Computed values

## chalcopyrite-type zinc tin antimonide, (1 1 0) surface, film 6.8 angstroms in thickness
PBE results
average nearest-neighbor distance ⟨d_NN⟩: 2.719 Å
extent of the slab's atomic coordinates along the surface normal: 5.049 Å
minimum distance between any two atoms: 2.662 Å

## orthorhombic VNbN2 (vanadium niobium nitride) (Cmc21), (1 1 0) surface, film 11.8 angstroms in thickness
PBEsol results
average nearest-neighbor distance ⟨d_NN⟩: 2.072 Å
extent of the slab's atomic coordinates along the surface normal: 10.75 Å
minimum distance between any two atoms: 2.021 Å

## monoclinic copper germanium sulfide (Cc), (0 1 0) surface, film 5.6 angstroms in thickness
PBEsol results
average nearest-neighbor distance ⟨d_NN⟩: 2.229 Å
extent of the slab's atomic coordinates along the surface normal: 4.259 Å
minimum distance between any two atoms: 2.197 Å

## trigonal ordered In0.75Al0.25N (P3m1), (11-20) surface, film 5.1 angstroms in thickness
PBEsol results
average nearest-neighbor distance ⟨d_NN⟩: 1.998 Å
extent of the slab's atomic coordinates along the surface normal: 3.703 Å
minimum distance between any two atoms: 1.802 Å